DFT results

the RPA on formation and cohesion (on r2SCAN's orbitals) predicts that CdI2-type silicon disulfide has a ΔE$_{f}$^RPA of -0.69 eV/atom and a RPA cohesive energy of 4.00 eV/atom. In experiments on SiS2 (Ibam), the formation enthalpy is -250.6 kJ/mol (298 K) and the cohesive energy is 4.21 eV per atom (heats of formation).
r2SCAN+rVV10 predicts that KInO$_{2}$ in R$\bar{3}$m, #166 has a bulk modulus K of 105 GPa.